DFT results

At the G0W0 from r²SCAN level, Ti2NbO6 (space group P4_2/mnm) shows a quasiparticle band narrowing at the Fermi energy (G₀W₀ on top of r²SCAN) of 7 %, an occupied bandwidth from G₀W₀ on top of r²SCAN of 0.34 eV and a Fermi-level renormalisation factor Z from single-shot GW on r²SCAN of 0.532.

At the DFT (r2SCAN) level, Ba3PtO4 (space group I4/mmm) shows a rigidity modulus of 33 GPa and a Young's modulus E of 89 GPa.

At the r²SCAN+rVV10 level, Mg2P2Se6 (space group R-3) shows a rigidity modulus of 18 GPa and a Young's modulus E of 45 GPa.

According to DFT (r2SCAN), the (100) LaMg3Ga2 surface (space group C2/m) has a surface energy σ of 0.99 J/m^2.